Simulation summary

We ran GGA-PBEsol on zb-ZnO:Ti with Ti on 2.08% of cation sites and compensating cation vacancies on 2.08% (zero external stress, random alloy modelled by one Zn$_{46}$TiO$_{48}$ SQS) (remark: not checked against measurements) and found that its energy above the wurtzite phase is 15.7 meV per formula unit. We ran HSE06 on r2SCAN+rVV10 geometries on sphalerite-type AlN with La occupying 25% of the cation sublattice (zero external stress, random alloy modelled by one Al$_{36}$La$_{12}$N$_{48}$ SQS) (remark: not checked against measurements) and found that its energy above the wurtzite phase is 107.2 meV per formula unit. We ran HSE06 on r2SCAN+rVV10 geometries on layered hexagonal GaN doped with 16.7 cat% Sc, held flat (zero external stress, random alloy modelled by one Ga$_{40}$Sc$_8$N$_{48}$ SQS) (remark: not checked against measurements) and found that its energy above the wurtzite phase is 342.0 meV per formula unit. When zinc and tantalum co-doped zinc blende GaN, 4.17 at.% Zn and 2.08 at.% Ta on the cation sublattice (zero external stress, random alloy modelled by one Ga$_{45}$Zn$_2$TaN$_{48}$ SQS) is calculated with LDA (remark: not checked against measurements), the energy above the wurtzite phase is 19.8 meV per formula unit.